reaction Ni(dmap)2* → Ni(CH3N(CH3)CH2C(CH3)O)(dmap)* + H* on Ni/Si-terminated NiSi(111) precovered with 2.6 N(CH3)2 per nm², 1.54 nm² cell, dmap: 1-dimethylamino-2-propoxide; optB88-vdW//rev-vdW-DF2 (remark: the same calculation in rev-vdW-DF2 missed its lab check on clean surfaces' barriers; the layer rearranges into a higher form than its reference, and a lower one may exist; a lower path, on which other bonds change too, may exist; any barrier to entering the layer is left out); energy of the transition state relative to the gas-phase reactant: -0.75 eV